First-principles data

HSE06+D3(BJ) gives a near-interface Se vacancy in the amorphous Al2O3/monolayer WSe2 stack (at a depth of 1.6 Å in single-layer WSe2 from interface 1) (remark: one site in one model; shallow levels aren't counted; includes a wider rearrangement of the stack) an energetically favoured charge state with the Fermi level at the valence-band maximum of single-layer WSe2 of 0.00 e and a stable defect charge at EC − EF = 0 in 1L WSe2 of -1 e.